Simulation summary

NbMo₂Se₄Te₂, substitutional bismuth impurity at the molybdenum site (Bi_Mo) (next to 6 Se) in a sheet, 1 in 6 | DFT-LDA (remark: doubtful: it includes the strain energy of another functional's geometry) | substitution energy 3.63 eV
tetragonal LaCoGe [P4/nmm, No. 129], neutral germanium self-interstitial (Geᵢ), 24-atom cell | DFT (PBEsol) | largest shift of a host atom 1.196 Å
orthorhombic KNa₂P [Pmmn, No. 59], (100) surface plane, 9.8 Å film | DFT (PBEsol) | ionization potential 3.12 eV
tetragonal ScIrCoB₂ [I4̄m2, No. 119], neutral scandium vacancy (V_Sc), 25-atom cell, from the pure elements | r²SCAN+rVV10 | formation energy 4.61 eV